Compound; Space group; Functional; V/N [Å³/atom]
tetragonal ZnZr₄In₅; P4/mmm; DFT (PBEsol); 21